DFT results

* diamond cubic Si (space group Fd-3m), Pt on Si's site next to interstitial Si, net spin 1 μB at charge +1 and 0 μB at charge 0: r2SCAN (remark: it has rearranged away from the named sites; one charge would lose its carrier to a band; depends on the cell's size; from an extrapolated curve; such barriers missed their lab check, and real ones can be far lower) height of the crossing point above the initial-state minimum in the configuration coordinate diagram, hole capture at q = 0 0.08 eV
* Mg1 O1 (space group No. 225), Mg-site vacancy (V_{Mg}), μ_tot(q = +1) = 3 μB, μ_tot(q = 0) = 2 μB: DD-r2SCAN (remark: the carrier changes its orbital on the way; from an extrapolated curve; such barriers missed their lab check, and real ones can be far lower) height of the crossing point above the initial-state minimum in the configuration coordinate diagram, hole capture at q = 0 0.00 eV
* β-Ga₂O₃, Br-for-O substitution (Br_{O}), oxygen site having 3 gallium neighbours, mean distance 1.91 Å, excess of spin-up over spin-down worth 1 μB at charge +2 and 0 μB at charge +1: HISS (remark: one charge is never the lowest (negative U); the carrier changes its orbital on the way; such barriers missed their lab check, and real ones can be far lower) classical thermal barrier for electron capture from the 1D configuration-coordinate model, starting charge state +2 1.64 eV, electron capture barrier from Marcus theory (initial charge state +2) 1.90 eV
* α-Al₂O₃, Hg-for-Al substitution (Hg_{Al}), μ_tot(q = +1) = 2 μB, μ_tot(q = 0) = 1 μB: DD-r2SCAN (remark: such barriers missed their lab check, and real ones can be far lower) height of the crossing point above the initial-state minimum in the configuration coordinate diagram, hole capture at q = 0 0.57 eV, Marcus barrier for hole capture in charge state 0 0.41 eV
* 2H-AlN, Ge–vacancy complex (Ge_{Al}–V_{N}), total spin moment of 1 μB in the -1 charge state and 0 μB in the -2 charge state, with a metastable structure in the -1 charge state: HSE06 (remark: one charge is never the lowest (negative U); such barriers missed their lab check, and real ones can be far lower) classical thermal barrier for electron capture from the 1D configuration-coordinate model, starting charge state -1 0.06 eV, electron capture barrier from Marcus theory (initial charge state -1) 0.05 eV
* m-HfO₂, Ca–vacancy complex (Ca_{Hf}–V_{O}), O site, CN = 3 (Hf), d_avg = 2.08 Å, M = 1 μB (q = -1), 0 μB (q = -2), metastable at q = -2: HISS (remark: such barriers missed their lab check, and real ones can be far lower) classical thermal barrier for electron capture from the 1D configuration-coordinate model, starting charge state -1 0.00 eV, electron capture barrier from Marcus theory (initial charge state -1) 0.00 eV
* monoclinic ZrO2 (space group P21/c), Se on O's site, on the O site with 4 Zr neighbours at a mean 2.21 Å, net spin 1 μB at charge +5 and 0 μB at charge +4: HISS (remark: it has rearranged away from the named sites; one charge is never the lowest (negative U); an unsure charge correction; the host also self-traps holes; such barriers missed their lab check, and real ones can be far lower) height of the crossing point above the initial-state minimum in the configuration coordinate diagram, hole capture at q = +4 0.03 eV, Marcus barrier for hole capture in charge state +4 0.03 eV
* wurtzite GaN (space group No. 186), Sc–F complex (Sc_{Ga}–Fᵢ), μ_tot(q = 0) = 1 μB, μ_tot(q = -1) = 0 μB: r2SCAN (remark: one charge is never the lowest (negative U); such barriers missed their lab check, and real ones can be far lower) classical thermal barrier for electron capture from the 1D configuration-coordinate model, starting charge state 0 0.06 eV
* rutile GeO₂ (space group No. 136), Ir-for-Ge substitution (Ir_{Ge}), μ_tot(q = 0) = 1 μB, μ_tot(q = -1) = 0 μB: DD-r2SCAN (remark: such barriers missed their lab check, and real ones can be far lower) classical thermal barrier for electron capture from the 1D configuration-coordinate model, starting charge state 0 0.24 eV, electron capture barrier from Marcus theory (initial charge state 0) 0.24 eV, height of the crossing point above the initial-state minimum in the configuration coordinate diagram, hole capture at q = -1 2.18 eV, Marcus barrier for hole capture in charge state -1 2.08 eV
* diamond (C), substitutional Pd atom (Pd_{C}), μ_tot(q = +2) = 0 μB, μ_tot(q = +1) = 1 μB: HISS (remark: such barriers missed their lab check, and real ones can be far lower) height of the crossing point above the initial-state minimum in the configuration coordinate diagram, hole capture at q = +1 0.99 eV, Marcus barrier for hole capture in charge state +1 0.53 eV
* Hf1 O4 Zr1 (space group No. 7), N-for-O substitution (N_{O}), O position, neighbour shell 2 Hf + 1 Zr averaging 2.11 Å, spin moment 1 μB at q = +2, 0 μB at q = +1, metastable at q = +2: HISS (remark: such barriers missed their lab check, and real ones can be far lower) classical thermal barrier for electron capture from the 1D configuration-coordinate model, starting charge state +2 1.66 eV, electron capture barrier from Marcus theory (initial charge state +2) 1.33 eV
* InGaZnO4 (space group P2/m), vacancy of In next to a vacancy of O, with its cations ordered, on the In site with 6 O neighbours at a mean 2.19 Å and the O site with 3 In + 1 Zn neighbours at a mean 2.12 Å, net spin 1 μB at charge +2 and 2 μB at charge +1, in a metastable form at charge +2: HISS (remark: may be a broken-symmetry spin state; one charge is never the lowest (negative U); the carrier's state changes on the way, so the curve is extrapolated; from an extrapolated curve; such barriers missed their lab check, and real ones can be far lower) classical thermal barrier for electron capture from the 1D configuration-coordinate model, starting charge state +2 0.83 eV
* 4H-SiC (space group No. 186), S–C complex (S_{C}–Cᵢ), k-type C site, M = 1 μB (q = +3), M = 0 μB (q = +2), metastable structure at q = +2: DD-r2SCAN (remark: the pair isn't bound at some charges; such barriers missed their lab check, and real ones can be far lower) height of the crossing point above the initial-state minimum in the configuration coordinate diagram, hole capture at q = +2 0.00 eV, Marcus barrier for hole capture in charge state +2 0.00 eV
* zinc-blende GaP (space group F-43m), interstitial Ga, net spin 1 μB at charge 0 and 0 μB at charge -1: HSE06 (remark: one charge is never the lowest (negative U); from an extrapolated curve; such barriers missed their lab check, and real ones can be far lower) classical thermal barrier for electron capture from the 1D configuration-coordinate model, starting charge state 0 0.07 eV
* bixbyite In2O3 (space group Ia-3), vacancy of In next to a vacancy of O, on the In site with 6 O neighbours at a mean 2.19 Å, net spin 1 μB at charge +2 and 0 μB at charge +1: HISS (remark: one charge is never the lowest (negative U); such barriers missed their lab check, and real ones can be far lower) classical thermal barrier for electron capture from the 1D configuration-coordinate model, starting charge state +2 0.00 eV, electron capture barrier from Marcus theory (initial charge state +2) 0.00 eV
* α-quartz SiO2 (space group P3221), Hf on Si's site next to interstitial F, net spin 1 μB at charge 0 and 0 μB at charge -1, in a metastable form at charge -1: HSE06 (remark: the carrier changes its orbital on the way; such barriers missed their lab check, and real ones can be far lower) classical thermal barrier for electron capture from the 1D configuration-coordinate model, starting charge state 0 1.46 eV, electron capture barrier from Marcus theory (initial charge state 0) 2.46 eV, Marcus barrier for hole capture in charge state -1 0.01 eV
* rutile TiO₂ (space group No. 136), Ir-for-Ti substitution (Ir_{Ti}), μ_tot(q = -1) = 0 μB, μ_tot(q = -2) = 1 μB: HISS (remark: depends on the cell's size; the host also self-traps holes; such barriers missed their lab check, and real ones can be far lower) height of the crossing point above the initial-state minimum in the configuration coordinate diagram, hole capture at q = -2 1.38 eV
* beta-Si₃N₄ (space group No. 176), P–O complex (P_{Si}–Oᵢ), μ_tot(q = 0) = 1 μB, μ_tot(q = -1) = 0 μB: r2SCAN (remark: it has rearranged away from the named sites; from an extrapolated curve; such barriers missed their lab check, and real ones can be far lower) height of the crossing point above the initial-state minimum in the configuration coordinate diagram, hole capture at q = -1 0.06 eV